DFT results

Task: estimate the r²SCAN+rVV10 result for TaMoS4 [#6].
Answer: Pugh's ratio B/G 1.47, longitudinal sound velocity 4.22 km/s, vt 2.52 km/s, average sound velocity 2.79 km/s, Debye temperature TD 312 K and minimum lattice contribution to the thermal conductivity 0.73 W/(m·K)

Q: What does r2SCAN give for MgV6Ge6 [P6/mmm]?
A: The free-carrier plasma energy without interband screening is 2.80 eV, the minimum Drude plasma frequency over polarization directions is 2.15 eV, the first (lowest) plasmon energy is 18.84 eV, the solar energy absorption of an opaque layer is 46 %, the VLT (10 nm film) is 25 % and the spectral width of the hyperbolic regime is 0.00 eV.